First-principles data

We ran DFT (r2SCAN) on InZn3Li4 (space group P-4m2) and found that its bulk modulus is 46 GPa.
When CuV (space group P4/nmm) is calculated with DFT (r2SCAN), the bulk modulus is 171 GPa.
We ran DFT (r2SCAN) on Sc4AsS3 (space group I4/mmm) and found that its bulk modulus is 101 GPa.
We ran r2SCAN+rVV10 on Li2HfP2 (space group P-3m1) and found that its bulk modulus is 73 GPa.
When double perovskite CoCa2TeO6 is calculated with r2SCAN+U, the bulk modulus is 147 GPa.
We ran r2SCAN+U on Na5Ca3Sb2O10 (space group P1) and found that its bulk modulus is 80 GPa.
When SiAs4Se8 (space group C2) is calculated with r2SCAN+rVV10, the bulk modulus is 9 GPa.
When Y2AsTe (space group R-3m) is calculated with DFT (r2SCAN), the bulk modulus is 72 GPa.